Calculated properties

(0 0 1) ThCu3 surface (No. 59), slab: large
functional: r²SCAN
adsorption energy of F by r2SCAN: -2.913 eV

melilite-type Ba2MnGe2O7
functional: HSE
volume: 16.8 Å³ per atom

GaAl3As4 (No. 217)
functional: r²SCAN
shear modulus: 46 GPa
Young's modulus: 114 GPa

(0 0 1) Y2AsO surface (No. 59)
functional: r2SCAN+rVV10
surface energy: 1.05 J/m²